* TbNdRb2S4 [P2/m, monoclinic]: r²SCAN+rVV10 effective hole mass parallel to a 0.65 mₑ, mh* (∥ b) 0.66 mₑ, hole effective mass mh* normal to the (001) plane 3.9 mₑ
* GaNi9Mn2 [P4/mmm, tetragonal]: r²SCAN unscreened Drude plasma frequency ħω_p 4.94 eV, minimum principal-axis bare plasma energy ħω_p,min 4.79 eV, energy of the lowest-lying plasmon 12.11 eV, plasmonic figure of merit −ε′/ε″ at 633 nm 0.11, absorptance averaged over the solar spectrum in the opaque limit 36 %, visible light transmittance of a 10 nm film 17 %
* Co2Tl2KF7 [C2, monoclinic]: r²SCAN+U mh* (∥ b) 23 mₑ, hole effective mass along c 25 mₑ
* Ba2Au4Zn3Bi [P-4m2]: r²SCAN imaginary part of the interband dielectric function at 3 eV 5.9, imaginary part of the interband dielectric function at 5 eV 6.1
* MgLi2Si [P-43m, cubic]: HSE calculated direct gap Eg^dir 0.59 eV, calculated Eg^SOC 0.48 eV
* Ti3SeBr7 [P3, trigonal]: r²SCAN+U+rVV10 ΘCW 62 K
* KHI [R3m, rhombohedral]: r²SCAN shifted to the HSE06 gap + SOC static refractive index n(0) 1.73, high-frequency dielectric constant 3.00, index of refraction at 589 nm 1.77, birefringence Δn at long wavelengths 0.014, birefringence value (Δn) at λ = 589 nm 0.014, Abbe number 27
* CrNi5Sb [P4/mmm]: r²SCAN saturation magnetization 0.38 T, spin polarization ratio at the Fermi level 67 %
* Bi2InNaCs2 [Ibam, orthorhombic]: r²SCAN+rVV10 shifted to the HSE06 gap na(589 nm) 3.52, RI at 589 nm (along b) 3.24, RI at 589 nm (along c) 4.05
* SnCuBiTe3 [P21/m, monoclinic], 119Sn Mössbauer parameters: r²SCAN+rVV10 isomer shift (IS) at the Sn site relative to CaSnO3 or SnO2 3.41 mm/s, Sn Mössbauer ΔEQ 0.33 mm/s, Vzz at the Sn nucleus -3.93 ×10²¹ V/m², electric field gradient asymmetry η at the tin nucleus 0.35
* NbMgTeO6 [P-31c, trigonal]: r²SCAN modulus of the oxygen nuclear quadrupole coupling e²Qq/h 5.65 MHz, max. NQR freq. (O) 1.64 MHz
* TlUS3 [Pm-3m]: r²SCAN+rVV10 density of states effective mass for electrons 7.9 mₑ, Nc at 300 K 5.6e+20 cm⁻³, ΔE to next CB (same spin) 0.00 eV, hole effective mass mp* 0.62 mₑ, mdh* 4.3 mₑ, 300 K effective density of valence-band states NV 2.3e+20 cm⁻³
* K2Rb2SI2 [I4/mmm, tetragonal]: r²SCAN + SOC SOC-corrected r2SCAN band gap 1.88 eV
* NpY3Li3Te8 [R-3m, rhombohedral]: r²SCAN+rVV10 convex hull distance ΔE_hull 39 meV per atom, energy of cohesion 4.28 eV atom⁻¹, theoretical density 5.64 g/cc, spin-orbit-corrected formation energy per atom -1.419 eV atom⁻¹
* In2MnCuTe4 [I-42m, tetragonal]: r²SCAN+rVV10 atomic volume 32.0 Å3/atom
* CdLiNaBr4 [Imma, orthorhombic]: r²SCAN+rVV10 density of states effective mass for electrons 0.36 mₑ, Nc at 300 K 5.4e+18 cm⁻³, CB1–CB2 separation 0.35 eV, hole effective mass mp* 3.5 mₑ, mdh* 5.0 mₑ, 300 K effective density of valence-band states NV 2.8e+20 cm⁻³
* Ag2MgLa3 [P4/mmm, tetragonal]: r²SCAN elastic modulus c11 63.5 GPa, elastic modulus c12 38.8 GPa, elastic modulus c13 39.4 GPa, elastic modulus c33 53.9 GPa, elastic modulus c44 24.5 GPa, elastic modulus c66 29.1 GPa
* SnGa2Pd9 [P4/mmm, tetragonal]: r²SCAN average volume of palladium atoms by Bader partitioning 15.8 Å³, average volume of gallium atoms by Bader partitioning 12.0 Å³, average volume of tin atoms by Bader partitioning 15.3 Å³
* Ni3La2Si6 [Cmmm, orthorhombic]: r²SCAN 5d-projected electron count per La site in the occupied bands 2.4, mean energy of the filled lanthanum 5d states measured from the Fermi level -2.91 eV, 4f-projected electron count per La site in the occupied bands 0.2, mean energy of the filled lanthanum 4f states measured from the Fermi level -1.99 eV, 3d-projected electron count per Ni site in the occupied bands 8.9, mean energy of the filled nickel 3d states measured from the Fermi level -2.52 eV
* Sc2NiPdSb2 [Pm]: HSE calculated direct gap Eg^dir 0.34 eV, calculated Eg^SOC 0.19 eV, calculated lowest direct energy gap with spin–orbit effects 0.29 eV
* ZnCd2Cl6 [C2/c, monoclinic]: r²SCAN+rVV10 shortest Zn–Cl bond length 2.28 angstrom, shortest Cd–Cl bond length 2.49 angstrom
* TiTaC [P3m1]: r²SCAN average volume of titanium atoms by Bader partitioning 10.4 Å³, average volume of tantalum atoms by Bader partitioning 17.9 Å³, average volume of carbon atoms by Bader partitioning 12.0 Å³
* BaZn2SbAs [P4/nmm]: r²SCAN formation energy per atom -0.63 eV atom⁻¹
* In2La2BaS7 [Pbam, orthorhombic]: r²SCAN modulus of the lanthanum nuclear quadrupole coupling e²Qq/h 41.5 MHz, max. NQR freq. (La) 8.21 MHz, Vzz at the In nucleus 5.92 ×10²¹ V/m², electric field gradient asymmetry η at the indium nucleus 0.63, modulus of the indium nuclear quadrupole coupling e²Qq/h 111 MHz, max. NQR freq. (In) 17.8 MHz